DFT results

When Ge2Ru3SiZr3 in P-62m, hexagonal is calculated with r²SCAN, the unscreened plasma energy of free electrons is 3.92 eV, the least unscreened plasma energy over polarisations is 1.87 eV, the lowest plasmon is 19.60 eV, the sunlight absorbed by an opaque piece is 45 %, the daylight through a 10 nm film is 18 % and the width of hyperbolic range is 0.81 eV.